First-principles data

formula & space group & case & method & result \\
\hline
loellingite iron diarsenide & - & - & PBE0 & calculated direct gap E_g,dir 2.427 eV \\
SnTiSe4 & Imma, No. 74 & - & SevenNet-0 (machine-learned potential) & lowest Γ-point phonon frequency excluding acoustic modes (imaginary reported as negative) 35.93 1/cm \\
GeSi2O6 & C2, No. 5 & In(Ge) center, 1 of 4 replaced & HSE06 hybrid DFT & calculated largest gap near E_F 5.359 eV; calculated highest occupied to lowest unoccupied eigenvalue gap 0.000 eV; total spin magnetic moment of the cell 1 μ_B; max. atomic spin moment m_s 0.172 μ_B \\
Na3AsSe3 & P2_13, No. 198 & - & DFT (PBEsol) & ΔE_f -0.77 eV per atom \\